With DFT-HSE06, we obtain for the (Mn_Ga–O_N) defect complex in wurtzite GaN (charge +1, spin 2, about Cs symmetry, nucleus: Ga with 4 N at 1.94 to 1.98 Å, 3.24 Å from the atom with the most spin) (remark: the isotropic part lacks core polarization) a ⁶⁹Ga principal hyperfine coupling constant (smallest in magnitude) of 14.3 MHz, a gallium-69 hyperfine parameter along the principal axis of second-strongest coupling of 14.4 MHz and a ⁶⁹Ga principal hyperfine coupling constant (largest in magnitude) of 17.0 MHz.
With DFT-PBEsol, we obtain for the band of the antisymmetric Si-N stretch of NH bonded to two Si (one mode per cell) on amorphous Si3N4 with 4.3 F and 4.3 NH per nm² (1.2 nm² cell) (remark: not checked against measurements; one small patch, and a learned potential made the glass; rough, from few k-points) an integrated IR absorption intensity per cell, summed over both in-plane polarisations of 290 km/mol.
With HSE06-D3(BJ)//r2SCAN+rVV10, we obtain for the reaction N-H* + Sn(NMe2)4 → N-Sn(NMe2)3* + HNMe2 (first ligand exchange) on Si(100)-2×1 saturated with coadsorbed NH2 and H (one pair per dimer, all NH2 on one side of the row) (1.18 nm² cell) (remark: its k-points omit Γ, so the gap may be too wide) a calculated pre-reaction bandgap of the thin slab with surface states included of 1.96 eV, a vacuum-aligned highest occupied eigenvalue of the initial slab of -4.82 eV, a lowest unoccupied energy level of the starting slab with respect to vacuum of -2.85 eV, a calculated energy gap of the thin slab including surface states at the reaction's saddle point of 1.99 eV, a calculated band gap of the thin slab after the reaction step (surface states included, any gas-phase product removed) of 1.98 eV and a post-reaction HOMO level of the slab relative to E_vac (any gaseous by-product removed) of -4.29 eV.
With r2SCAN+rVV10, we obtain for the band of the O-H stretch of weakly hydrogen-bonded OH bonded to Si (one mode per cell) at the reacting site after the step O-H* + SiH2I2 → O-SiH2I* + HI on α-cristobalite SiO2(101) with 4.9 single silanols per nm² (1.6 nm² cell) (remark: such values missed their lab check in r2SCAN+rVV10; the product may have lower forms; rough for a hydrogen-bonded group) a ν_anh (Morse estimate) of 3490 1/cm.
With DFT-HSE06, we obtain for a Ge dangling bond with three Ge back-bonds in the near-interface region of Ge(001) covered by GeO2 (1.5 Å into the Ge from interface 2, total charge 0, reaction: Ge• + H2O → Ge-OH + H) (remark: one path at one site in one model; the end is hardly a minimum; not checked against measurements) a reaction energy of 1.68 eV.
Calculations on the reaction CH3N* → CH3* + N* on Al/Cu-terminated η2-CuAl(001) (axes b < c < a) with harmonic transition-state theory on RPBE//rev-vdW-DF2 yield a 200 °C forward rate constant, log10(k/s⁻¹) of -6.1, a 300 °C forward rate constant, log10(k/s⁻¹) of -2.5, a 400 °C forward rate constant, log10(k/s⁻¹) of 0.0 and a common logarithm of the rate constant of the back reaction in s⁻¹ per site, at 300 °C and unit coverages of -5.2.
Calculations on the oxidation of the Si–Si bond in the silicon cluster model Si(OH)3–SiF3 by aqueous peracetic acid (3 further explicit waters, etchant at 1 mol/L, multistep oxidation) with B3LYP-D4/C-PCM (remark: this method missed its lab check) yield a Gibbs energy change at 25 °C on going from the structure at the foot of the ωB97M-V barrier to the one at its top of 6.7 kJ mol⁻¹.
With ωB97M-V/C-PCM//B3LYP-D4, we obtain for the aqueous reaction HF + Ge(OH)(SiH3)3 → H2O + GeF(SiH3)3 (undissociated molecules at 1 mol/L in pure water, no explicit solvent) (remark: checked against only a few measurements) a reaction Gibbs energy ΔrG at 25 °C of -30.9 kJ mol⁻¹.
Calculations on one Zr atom on free-standing monolayer 1H-MoS2 with a 21.8° tilt boundary of pentagons and heptagons, with Mo-Mo bonds (where it lands) with r2SCAN+rVV10 (remark: this method missed its lab check) yield a perpendicular distance from the mid-plane of the sheet of 1.99 Å.
With harmonic transition-state theory on RPBE//rev-vdW-DF2, we obtain for the fragmentation of surface-bound Ti(CH3)Cl3 into TiCl3 and CH3 adsorbates on Al-terminated Al3Ti(110) after preadsorption of 17.1 × 10¹⁴ H atoms/cm² (1.4 nm² cell) (remark: the saddle has no imaginary mode on a rigid slab; the layer rearranges into a higher form than its reference, and a lower one may exist; the search may have missed a lower arrangement of the layer; may be too fast, as any rise to the separated fragments isn't counted) a 200 °C forward rate constant, log10(k/s⁻¹) of 6.7, a 300 °C forward rate constant, log10(k/s⁻¹) of 7.6 and a 400 °C forward rate constant, log10(k/s⁻¹) of 8.3.
With DFT-r2SCAN, we obtain for CoSi2 (space group #225) (fluorite-type structure, in shear on (110) along [1-10], other stresses relaxed) a d(Si–Si) (most elongated Si–Si bond, shear strain γ = 17.5%) of 2.941 Å.
With LAK on r2SCAN geometries, we obtain for an O atom (bonded to 1 In and 2 Ga; to 2 In and 2 Ga without the defect; 3.27 Å from the defect) at an O vacancy holding one H (charge -1; as H on metal; the missing O was bonded to 1 In and 2 Ga; nearest metals Ga at 1.8 Å, In at 2.1 Å, Ga at 2.4 Å, In at 3.0 Å and Ga at 3.6 Å) in amorphous In-Ga-O with In:Ga = 1:2 (remark: such values missed their lab check; a learned potential made the glass; it may ionize in a larger cell; metals trap two of the electrons, and in HSE06 such forms are almost never as stable as charge +1) a C_Q(¹⁷O) of -3.35 MHz.
With DFT-r2SCAN, we obtain for an O atom (neighbours Ga at 1.87 Å (which has 4 O), Zn at 1.89 Å (3 O), In at 2.08 Å (5 O); 3.74 Å from the defect) at an O vacancy holding one H (charge -1; as H on metal; the missing O was bonded to 2 In, 1 Ga and 1 Zn; nearest metals Ga at 2.1 Å, In at 2.2 Å, Zn at 2.2 Å, In at 2.4 Å and Zn at 3.2 Å) in amorphous In-Ga-Zn oxide (In:Ga:Zn = 1:3:2) (remark: such values missed their lab check; a learned potential made the glass; it may ionize in a larger cell; metals trap two of the electrons, and in HSE06 such forms are almost never as stable as charge +1) a C_Q(¹⁷O) of 4.94 MHz and an electric field gradient asymmetry parameter of 0.08.
Calculations on one Ne atom in vitreous ZnSnO3 with transition-state theory on PBE0-D3(BJ) on r2SCAN+rVV10 geometries (remark: not checked against measurements; a learned potential made the glass; uncertain by an order of magnitude or more; a real film may be far more permeable; in some cells the energy may include a settling of the glass, or the gas only turns or shifts at the saddle) yield a dilute-gas permeability at 25 °C (log10 of the value in mol/(m s Pa), median of 3 cells) of -55.2, a dilute-gas permeability at 200 °C (log10 of the value in mol/(m s Pa), median of 3 cells) of -39.9 and a dilute-gas permeability at 400 °C (log10 of the value in mol/(m s Pa), median of 3 cells) of -32.1.
Calculations on NH3_ads + Br_ads → NH2_ads + HBr_ads on the Al-terminated D023-ZrAl3(110) surface with rev-vdW-DF2 (remark: not checked against measurements) yield a reaction energy with each species adsorbed separately of 1.03 eV.
Calculations on the pre-reaction complex of the gas-phase protolysis Ti(OH)3I + H2O → Ti(OH)4 + HI (singlet) with PBE0-D3(BJ)//ωB97X-D3(BJ) (remark: not checked against measurements) yield a relative enthalpy ΔH at 298 K (isolated reactants taken as zero) of -36.3 kJ mol⁻¹.
Calculations on Mo(N(CH3)2)3 adsorbed on Mo/Si-terminated tetragonal MoSi2(110) with RPBE//rev-vdW-DF2 (remark: the same calculation in rev-vdW-DF2 missed its lab check) yield a ΔEf [Mo(s), CH4(g), NH3(g), H2(g) reference] of 6.95 eV.
With BEEF-vdW on rev-vdW-DF2 geometries, we obtain for an ordered monolayer of the phosphonic acid C6H7O3P (R-PO(OH)2 → RPO3* + H2, R = phenyl) on bare (111)-oriented platinum surface (4.28 molecules per nm², 2 per cell) (remark: this kind of calculation missed its lab check; such changes were mostly too negative) a coating-induced work function change of -1.59 eV.
Calculations on the aqueous cleavage of the Ge-Ge bond of Ge(GeH3)3-GeH3 (a cluster model of germanium) by water (helped by NH3) (3 further explicit waters, etchant at 1 mol/L, direct path with no adduct) with r2SCAN-D4/SMD//B3LYP-D4 (remark: this method missed its lab check) yield a reactant-complex free energy at 25 °C, referenced to the free reactants of 24.7 kJ mol⁻¹, a relative Gibbs energy of transition state 1 with respect to the separated reactants, Ge-O bond forming, Ge-Ge bond breaking and 2 H transfers, at 25 °C of 125.8 kJ mol⁻¹, a free energy at 25 °C of the bond-cleaved intermediate with a new group on the centre, relative to the isolated reactants of 122.5 kJ mol⁻¹, a TS2 free energy referenced to the free reactants (H-transfer step, T = 25 °C) of 128.0 kJ mol⁻¹ and a product-complex free energy at 25 °C, referenced to the free reactants of 58.0 kJ mol⁻¹.
With DFT-r2SCAN, we obtain for a Zn atom (bonded to 3 O; to 4 O without the defect; 2.72 Å from the defect) at an O vacancy (charge +2; the missing O was bonded to 2 In and 2 Zn; nearest metals In at 2.3 Å, In at 2.6 Å, Zn at 2.7 Å, Zn at 3.0 Å and Zn at 3.1 Å) in amorphous indium gallium zinc oxide with an atomic ratio of In:Ga:Zn = 2:1:3 (remark: not checked against measurements; a learned potential made the glass; without the cell's charged background, about 0.2 eV higher per unit of positive charge; with the core hole its sign may differ) an initial-state Zn 1s binding energy relative to the average for zinc in the defect-free film of 0.95 eV and a ΔEB(Zn 1s, initial state) with respect to the same site in the defect-free cell of 0.63 eV.
Calculations on S randomly substituted for Cu in Cu (space group #225) (5.8 per 100 lattice sites) with DFT-PBEsol yield an electronic density of states at the Fermi energy, N(EF) of 0.29 states/(eV atom).
With r2SCAN on HSE06 geometries, we obtain for the (B_Mg–B_Mg) defect complex in rock-salt MgO (charge +1, spin 1/2, about C2 symmetry, nucleus: Mg with 6 O at 2.00 to 2.15 Å and 1 B at 2.43 Å, 2.43 Å from the atom with the most spin, mean of 2 alike) (remark: this charge is never the stable one; the isotropic part lacks core polarization) a ²⁵Mg Fermi contact term a_iso of -1.08 MHz and an anisotropic ²⁵Mg hyperfine coupling constant b (A∥ = a + 2b) of -0.15 MHz.
Calculations on an ordered monolayer of the carboxylic acid C7HF5O2 (R-COOH → RCOO* + H*, R = pentafluorophenyl, H* on a surface anion) on clean Cu2O(111) surface (2.15 molecules per nm², 2 per cell) with rev-vdW-DF2 (remark: this kind of calculation missed its lab check; such tilts were far too large; a non-stoichiometric surface may be more stable; protons moved, so the layer isn't quite the equation's product; includes a rearrangement of the surface) yield an average tilt of the tails away from the perpendicular to the surface of 30.5 degrees.
With HSE06 on r2SCAN geometries, we obtain for an O atom (bonded to 2 Ga; to 3 Ga without the defect; 2.06 Å from the defect) at an O vacancy (charge +2; the missing O was bonded to 4 Ga; nearest metals Ga at 2.0 Å, Ga at 2.1 Å, Ga at 2.3 Å, Ga at 2.4 Å and Ga at 3.6 Å) in amorphous Ga-Zn oxide (Ga:Zn = 5:1) (remark: such values missed their lab check; a learned potential made the glass) a C_Q(¹⁷O) of -5.94 MHz.
With HISS, we obtain for O on N's site with added H near the interface of Si3N4 on the polar faces of GaN (1.4 Å into the GaN from interface 1, the Ga face, (0001), of GaN against Si3N4) (remark: one site in one model; one charge is only metastable; includes a wider rearrangement of the stack; its depth differs with its charge; the same calculation in HSE06 missed its lab check) an ε(+2/+1) − E_VBM, GaN of 4.99 eV.
Calculations on an O atom (bonded to 4 Zn; to 5 Zn without the defect; 2.89 Å from the defect) at an O vacancy (charge +2; the missing O was bonded to 1 Ga and 3 Zn; nearest metals Ga at 2.1 Å, Zn at 2.4 Å, Zn at 2.4 Å, Zn at 2.6 Å and Zn at 3.3 Å) in amorphous Ga-Zn-O with Ga:Zn = 1:2 with DFT-r2SCAN (remark: such values missed their lab check; a learned potential made the glass; includes a lasting rearrangement of the glass) yield a C_Q(¹⁷O) of 2.38 MHz and an electric field gradient asymmetry parameter of 0.72.
With PBEsol ΔSCF on r2SCAN+rVV10 geometries, we obtain for a C atom (bonded to 3 H and C; C-C 1.53 Å; one of 3 alike) of intact adsorbed SiH3(NiPr2) on clean AlN(10-10) (coverage 1.08 per nm²) (remark: not checked against measurements; at best metastable, as a reacted form is lower) a C 1s core-level shift with respect to C bound to 3 H and another C in gaseous SiH3(NiPr2) of 0.28 eV.
With HSE06 ΔSCF on r2SCAN+rVV10 geometries, we obtain for a surface O atom (bonded to 4 Ga; 1.6 Å below the adsorbate-free surface's top heavy atom) beside reacted H2S (split into SH (on Ga) and H (on O)) on bare β-Ga2O3(010) (coverage 0.73 per nm²) (remark: its lab check passed, but had no case like this; the surface is metastable, as it has a lower form; other products may be lower) a binding energy Eb of the oxygen 1s level with respect to the vacuum level of the surface without adsorbates (calibrated to one measured line) of 536.79 eV and a ΔEB(O 1s) relative to the substrate line of 0.50 eV.
Calculations on Mn3 cluster on Ag(111) (unreacted with the surface) with r2SCAN+rVV10 (remark: this method missed its lab check) yield an energy of the heaped or upright form relative to the flat-lying form of 1.20 eV.
Calculations on an O vacancy in amorphous In-Ga-Zn oxide (In:Ga:Zn = 3:1:1) (168-atom sample no. 6) with DD-PBE0 + transition-state theory with r2SCAN prefactors (remark: a learned potential made the glass; not checked against measurements) yield a log10 of the Arrhenius prefactor of the diffusivity in cm²/s for charge +2 between 100 and 400 °C of 0.2.
With DFT-r2SCAN, we obtain for a Zn atom (bonded to 4 O; 3.75 Å from the defect) at interstitial H (charge -1; as a hydroxyl; nearest metals Zn at 2.3 Å, Zn at 2.4 Å, In at 3.0 Å, Ga at 3.0 Å and In at 3.0 Å) in amorphous InGaZnO4 cooled from the melt at 270 K/ps (remark: such values missed their lab check; a learned potential made the glass; metals trap two of the electrons, and in HSE06 such forms are almost never as stable as charge +1) a C_Q (e²qQ/h) of ⁶⁷Zn of -34.0 MHz and an electric field gradient asymmetry parameter of 0.34.
With HSE06 on r2SCAN geometries, we obtain for an O atom (bonded to 3 In; to 3 In and 1 Ga without the defect; 2.55 Å from the defect) at interstitial H (charge +1; as a hydroxyl; nearest metals Ga at 2.4 Å, In at 2.6 Å, In at 2.8 Å, In at 2.9 Å and Zn at 3.2 Å) in amorphous indium gallium zinc oxide with an atomic ratio of In:Ga:Zn = 10:1:1 (remark: such values missed their lab check; a learned potential made the glass; includes a lasting rearrangement of the glass) a C_Q(¹⁷O) of 5.04 MHz.